First-principles data

At the HSE06 level, Ca on Ga's site next to Sc on Ga's site in wurtzite GaN (P63mc) (charge 0, spin 1/2, about C1 symmetry, nucleus: Ga with 4 N at 1.92 to 1.96 Å, 1.96 Å from the atom with the most spin, the lower in isotropic coupling's size of 2 such) shows a C_Q(⁶⁹Ga) of 22.3 MHz, an asymmetry parameter of the electric-field-gradient (EFG) tensor of 0.28, an atomic spin population (Voronoi partitioning) of -0.008 electrons, an integrated s spin density inside the atomic PAW sphere of -0.005 electrons, an atomic p spin population ρ_p (PAW sphere) of -0.012 electrons and a d-projected spin magnetization within the atom's PAW sphere of 0.008 electrons. According to r2SCAN on HSE06 geometries, Fe on Ga's site next to Li on Ga's site in beta-Ga2O3 (C2/m) (charge 0, spin 5/2, on the Ga site with 4 O at a mean 1.84 Å and the Ga site with 6 O at a mean 2.00 Å, about C1 symmetry, nucleus: Ga with 6 O at 1.93 to 2.07 Å, 4.68 Å from the atom with the most spin) has a C_Q(⁶⁹Ga) of 11.5 MHz and an atomic spin population (Voronoi partitioning) of -0.008 electrons.